Calculated properties

crystal & system & functional & remark & migration energy of the Ni–vacancy pair on Rh sites along [$\bar{1}$01] [eV] & migration energy of the Ni–vacancy pair on Rh sites along [1$\bar{2}$1] [eV] & Ni interstitial(cy) migration barrier along [$\bar{1}$01] [eV] & Ni interstitial(cy) migration barrier along [1$\bar{2}$1] [eV] \\
\hline
Ni diffusion along the coincidence interface between Rh (111) and the Al-terminated (0001) face of α-Al$_2$O$_3$ & near-coincidence 3:1 cell, rotated through 30°, Al$_2$O$_3$ layer under -2.2% and -2.2% in-plane strain & DFT-r2SCAN & this method missed its lab check; an idealized interface; the cell's two interfaces act on each other across the thin layer & 1.52 & 1.52 & 1.44 & 1.44 \\